DFT results

Crystal & System & Functional & Remark & Reaction threshold energy from thermochemistry at 0 K [eV] \\
\hline
gas-phase dissociative attachment (e + ZrCl$_3$(OSiH$_3$) → SiH$_3$O⁻ + ZrCl$_3$) & - & r2SCAN-D4//ωB97X-D3(BJ) & not checked against measurements & 2.45 \\
the gas-phase dissociative electron attachment e⁻ + SiMe3(iBu) → SiMe2(iBu) + CH3⁻ & - & PBE0-D3(BJ)//ωB97X-D3(BJ) & not checked against measurements & 3.82 \\
the gas-phase dissociative electron attachment e⁻ + ScMe3 → ScMe2 + CH3⁻ & - & ωB97M-V//ωB97X-D3(BJ) & not checked against measurements & 2.88 \\
gas-phase ion-pair formation e⁻ + NiCpH → NiCp⁺ + H⁻ + e⁻ & - & CCSD(T)//ωB97X-D3(BJ) & not checked against measurements & 8.97 \\
gas-phase dissociative electron attachment e⁻ + i-C4H10 → tBu + H⁻ & parent molecule: isobutane & PBE0-D3(BJ)//ωB97X-D3(BJ) & not checked against measurements & 3.27 \\
gas-phase dissociative electron attachment e⁻ + ReO2(NMe2) → ReO(NMe2) + O⁻ & - & CCSD(T)//ωB97X-D3(BJ) & not checked against measurements; some of this molecule's thresholds have a large triples correction & 5.97 \\
gas-phase ion-pair formation e⁻ + AuMe(C2H4) → Au(C2H4)⁺ + CH3⁻ + e⁻ & - & B2GP-PLYP-D3(BJ)//ωB97X-D3(BJ) & not checked against measurements & 10.11 \\
gas-phase dissociative electron attachment e⁻ + InMe2(nBu) → InMe2 + nBu⁻ & - & ωB97M-V//ωB97X-D3(BJ) & not checked against measurements & 2.61 \\
gas-phase dissociative ionization e⁻ + ZnMe(NC4H8) → Zn(NC4H8) + CH3⁺ + 2 e⁻ & ligand: pyrrolidino & B2GP-PLYP-D3(BJ)//ωB97X-D3(BJ) & not checked against measurements & 12.93 \\
gas-phase dissociative ionization e⁻ + AlMe → Al⁺ + CH3 + 2 e⁻ & - & ωB97M-V//ωB97X-D3(BJ) & not checked against measurements & 8.78 \\
gas-phase negative ion formation via e⁻ + NbFCl$_2$ → NbFCl⁻ + Cl & - & ωB97M-V//ωB97X-D3(BJ) & not checked against measurements; a ground state's spin is unsure & 3.18 \\
dissociative electron capture by gaseous POF$_3$ to give PF$_3$ + O⁻ & - & r2SCAN-D4//ωB97X-D3(BJ) & not checked against measurements & 4.19 \\